Computed values

HISS run on AsSeCl in P6_3mc, #186, isolated sheet, number of layers: 2 finished: calculated direct gap Eg,dir = 1.523 eV
r²SCAN run on Fe2PtPdNi2 in P4/mmm, #123 finished: V/N = 12.7 A^3/atom
HSE06 run on FeGe2 (iron digermanide), slab model of the (100) surface, ~9 Å thick finished: total magnetic moment per atom = 0.76 μB/atom
r²SCAN+SOC run on Ba2Au5Ge3 in P-4m2, #115, neutral interstitial Ar atom (Ar_{i}), vs. pure elements, 30 atoms/cell (remark: doubtful: it includes the strain energy of another functional's geometry) finished: defect formation energy = 3.60 eV
LDA run on HfSnPtS6 in P312, #149, isolated sheet, layer count 1 (remark: doubtful: it includes the strain energy of another functional's geometry) finished: E_form = -0.80 eV per atom
GGA-PBEsol run on MoIr5 in C2/m, #12, (110) facet, 10.4 Å thick finished: density of states within about 0.2 eV of the Fermi energy = 1.041 states/eV per atom
r²SCAN+rVV10 run on TiMoSe2Te2 in P3m1, #156, S incorporated on the Se sublattice (SSe) (site 4 of 4), 1/12 substitution finished: a-axis lattice constant = 3.512 angstrom, c-axis lattice parameter = 26.84 angstrom, ⟨dNN⟩ (dopant site, 3-fold coordination) = 2.434 angstrom, ΔV_atom/V_atom = -0.499 %
r²SCAN run on BaPdAlSi2 in I-4m2, La substituting for Ba, 1 in 5 finished: substitution energy E_sub = -1.25 eV